Q: What does r2SCAN+D3(BJ) give for an As-for-Si substitution (site 2 of 4) in HfTi₄Mo₃Si₈ (Pmm2, no. 25) (on 1 of 16 sublattice sites)?
A: The electronic DOS in a window of about ±0.4 eV centered on the Fermi energy is 0.539 states/eV per atom.

Task: estimate the HSE06 result for LaY₂In (I4̄m2, no. 119).
Answer: electronic DOS in a window of about ±0.4 eV centered on the Fermi energy 0.965 states/eV per atom

Q: What does r2SCAN+SOC give for Ba₂Cu₆P₃ (P6̄2m, no. 189)?
A: The electronic DOS in a window of about ±0.4 eV centered on the Fermi energy is 0.225 states/eV per atom.

Task: estimate the r2SCAN+SOC result for a Sn-for-Mo substitution in HfZrMoN₃ (P6₃mc, no. 186) (on 1 of 8 sublattice sites).
Answer: electronic DOS in a window of about ±0.4 eV centered on the Fermi energy 0.446 states/eV per atom

Task: estimate the r²SCAN result for a Cd-for-Zn substitution in Ba₄AgZn (P4/mmm, no. 123) (on 1 of 4 sublattice sites).
Answer: electronic DOS in a window of about ±0.4 eV centered on the Fermi energy 0.989 states/eV per atom

Q: What does BEEF-vdW give for an Ag-for-Pt substitution (next to 3 Al, 3 Cu and 6 Pt) in Pt₃Cu₂Al₂ (R3m, no. 160) (Ag doping level: 16.7%)?
A: The electronic DOS in a window of about ±0.4 eV centered on the Fermi energy is 0.431 states/eV per atom.

Task: estimate the r²SCAN result for a neutral Ru-site vacancy (site 2 of 3) in Ti₅Ru₃CoCu₃ (P4mm, no. 99) (calculated in a cell of 48 atoms).
Answer: electronic DOS in a window of about ±0.4 eV centered on the Fermi energy 0.833 states/eV per atom, spin polarization near the Fermi level -6.20 %, total spin magnetic moment of the cell 3.372 μ_B and largest single-site spin moment (m_max) 1.635 μ_B

Q: What does HSE06 give for a Cl-for-Se substitution in La₆As₃TeSe₂ (P1̄, no. 2) (on 1 of 6 sublattice sites)?
A: The electronic DOS in a window of about ±0.4 eV centered on the Fermi energy is 0.349 states/eV per atom.

Q: What does r²SCAN give for a P-for-N substitution (site 2 of 2) in Hf₂Ti₃N₄ (P3̄m1, no. 164) (on 1 of 16 sublattice sites)?
A: The electronic DOS in a window of about ±0.4 eV centered on the Fermi energy is 0.417 states/eV per atom.

Q: What does r2SCAN+rVV10 give for a Co-for-Al substitution in Y₃AlN (Pm3̄m, no. 221) (on 1 of 7 sublattice sites)?
A: The electronic DOS in a window of about ±0.4 eV centered on the Fermi energy is 0.396 states/eV per atom, the spin polarization near the Fermi level is -3.21 %, the total spin magnetic moment of the cell is 1.573 μ_B and the largest single-site spin moment (m_max) is 2.086 μ_B.

Task: estimate the PBEsol result for Pd6AgSb (P4/mmm).
Answer: electronic DOS in a window of about ±0.4 eV centered on the Fermi energy 0.792 states/eV per atom

Task: estimate the HSE06+D3(BJ) result for TaW3S7Se (Pm).
Answer: electronic DOS in a window of about ±0.4 eV centered on the Fermi energy 0.192 states/eV per atom

Task: estimate the OFR2 result for a Mg-for-Si substitution (site 2 of 7) in Si₇C (Pm, no. 6) (on 1 of 28 sublattice sites).
Answer: electronic DOS in a window of about ±0.4 eV centered on the Fermi energy 0.130 states/eV per atom

Task: estimate the r2SCAN+rVV10 result for Fe₂Co₁₉Pd₉ (P321, no. 150) (well-separated dopants).
Answer: electronic DOS in a window of about ±0.4 eV centered on the Fermi energy 0.821 states/eV per atom, spin polarization near the Fermi level -67.45 %, total spin magnetic moment of the cell 43.97 μ_B, largest single-site spin moment (m_max) 3.215 μ_B and pair interaction energy (negative = attractive) -0.014 eV

Q: What does HSEsol give for TiMo₇ (R3̄m, no. 166)?
A: The electronic DOS in a window of about ±0.4 eV centered on the Fermi energy is 0.405 states/eV per atom.

Q: What does r2SCAN+rVV10 give for MgYAu₂ (P6₃/mmc, no. 194)?
A: The electronic DOS in a window of about ±0.4 eV centered on the Fermi energy is 0.501 states/eV per atom.

Task: estimate the PBEsol result for Sc6MnBi2 (P-62m).
Answer: electronic DOS in a window of about ±0.4 eV centered on the Fermi energy 0.811 states/eV per atom, Hill-averaged shear modulus G_H 46.62 GPa, polycrystalline Young's modulus (Hill) 115.5 GPa, C11 132.8 GPa, C12 45.05 GPa and C13 48.07 GPa

Task: estimate the PBEsol result for a Ru-for-In substitution in phi-AgIn₂ (Ru doping level: 25%).
Answer: electronic DOS in a window of about ±0.4 eV centered on the Fermi energy 0.535 states/eV per atom

Q: What does PBEsol give for Ge substituting for Sn (site 2 of 2) in AgSn4Sb5 (I4/mmm) (1 in 20) (remark: doubtful: the cells may differ in a second way, such as a distortion that only some of them made, so their differences needn't come from the stated change)?
A: The electronic DOS in a window of about ±0.4 eV centered on the Fermi energy is 0.497 states/eV per atom.

Q: What does optB88-vdW give for LaPtAu3 (Imm2)?
A: The electronic DOS in a window of about ±0.4 eV centered on the Fermi energy is 0.411 states/eV per atom.

Task: estimate the r²SCAN result for a neutral Se vacancy in In4Sb3Se (I-42m) (32-atom cell).
Answer: electronic DOS in a window of about ±0.4 eV centered on the Fermi energy 0.161 states/eV per atom

Q: What does PBEsol give for Se substituting for Te (site 2 of 2) in PdTe2 (Pnma) (1 in 16)?
A: The electronic DOS in a window of about ±0.4 eV centered on the Fermi energy is 0.452 states/eV per atom.

Q: What does r2SCAN+D3(BJ) give for the neutral Ta self-interstitial in VMo₂TaS₈ (P6̄m2, no. 187) (calculated in a cell of 36 atoms)?
A: The electronic DOS in a window of about ±0.4 eV centered on the Fermi energy is 0.309 states/eV per atom, the spin polarization near the Fermi level is 7.48 %, the total spin magnetic moment of the cell is 4.766 μ_B and the largest single-site spin moment (m_max) is 1.061 μ_B.

Task: estimate the r2SCAN+rVV10 result for a neutral In vacancy (next to 9 In) in CoIn8 (P31m) (27-atom cell).
Answer: electronic DOS in a window of about ±0.4 eV centered on the Fermi energy 0.546 states/eV per atom